DFT results

CSiW2 in P-6m2, #187 by r2SCAN => lowest optical phonon at the zone centre (negative if imaginary) 145.9 cm⁻¹, resistivity from phonons at 300 K (in the basal plane) 29.14 μΩ cm, resistivity from phonons at 300 K (along c) 12.15 μΩ cm, electron-phonon coupling constant λ 0.328, electrons' mean free path at 300 K 8.375 nm
CSi3 in P-4m2, #115 by PBEsol (remark: doubtful) => density of states within about 0.2 eV of the Fermi level 0.149 states/eV per atom
yttrium scandium aluminum nitride YScAlN3 in P3m1, #156, biaxial ε∥ = -1%, (0001) plane by PBEsol on HSE06 bands with spin–orbit coupling => electron mobility at 300 K (mean over directions) 512.8 cm²/(V s), electron mobility at 300 K (in the strained plane, on average) 515.3 cm²/(V s), electron mobility at 300 K (normal to the strained plane) 507.7 cm²/(V s), hole mobility at 300 K (mean over directions) 315.4 cm²/(V s), hole mobility at 300 K (in the strained plane, on average) 208.2 cm²/(V s), hole mobility at 300 K (normal to the strained plane) 529.6 cm²/(V s)
MgSSe2Zn2 in I-4m2, #119 by PET-OMAD-S (machine-learned potential) (remark: without LO-TO splitting) => highest zone-center phonon 334 cm⁻¹
rubidium potassium telluride RbKTe in F-43m, #216 by rSCAN => elastic Debye temperature 130.9 K
MgAgAs-type LuPtSb by LDA (remark: without LO-TO splitting) => highest zone-center phonon 152 cm⁻¹
ordered Mg0.5Hg0.5S in P-4m2, #115, +2% equibiaxial strain in (001), other strain components zero by GW (G0W0@PBE) => calculated band gap 1.85 eV
rock-salt CaO in Fm-3m, +1.2% biaxial strain in the (001) plane by PBEsol => calculated smallest direct gap 3.897 eV; vs expt.: unstrained CaO (NaCl type, Fm-3m): smallest direct gap = 6.88 eV (single crystal, 2 K, direct gap at X point)